We ran MS1 on lead on the aluminum site (PbAl) in tetragonal NiCuZnAl in #99 (1 of 8 replaced) (remark: doubtful: it includes the strain energy of another functional's geometry) and found that its substitution energy is 2.76 eV. We ran HSE06 on indium on the strontium site (InSr) in orthorhombic SrCuO2 (1 of 8 replaced) (remark: doubtful: the cell isn't fully relaxed) and found that its substitution energy is 3.90 eV. We ran HSE06 on aluminum on the zinc site (AlZn) in orthorhombic Mg5Zn in #47 (1 of 12 replaced) and found that its substitution energy is 0.20 eV. We ran PBEsol on cadmium on the zinc site (CdZn) (14-fold site) in tetragonal Pd4Zn2GaSn in #123 (1 of 8 replaced) and found that its substitution energy is 0.14 eV.